Calculated properties

Within DFT (r2SCAN), the titanium molybdenum ruthenium boride Ti4MoRuB4 (P4/m, No. 83) is found to have a phonon-limited resistivity at 300 K of 14.2 μΩ cm. Within DFT (r2SCAN), Y2NiSb4 (P-4m2) is found to have a phonon-limited resistivity at 300 K of 29.7 μΩ cm. Within DFT (r2SCAN), ullmannite-type PdSbTe is found to have a phonon-limited resistivity at 300 K of 29.2 μΩ cm. Within DFT-PBEsol, Li2AgGa (F-43m) is found to have a phonon-limited resistivity at 300 K of 7.8 μΩ cm. Within DFT (r2SCAN), intermetallic BaRh2Al9 (P6/mmm, No. 191) is found to have a phonon-limited resistivity at 300 K of 17.1 μΩ cm. Within DFT-PBEsol, L12 zirconium trialuminide is found to have a phonon-limited resistivity at 300 K of 9.2 μΩ cm. As measured, ZrAl3 (I4/mmm) has a resistivity of 17 μΩ cm (293 K). CaNiGeH (P4/nmm, No. 129) was studied in DFT-PBEsol, where its phonon-limited resistivity at 300 K equals 22.6 μΩ cm. the palladium copper indium silicide Pd4CuInSi (P4/mmm, No. 123) was studied in DFT-PBEsol, where its phonon-limited resistivity at 300 K equals 8.1 μΩ cm.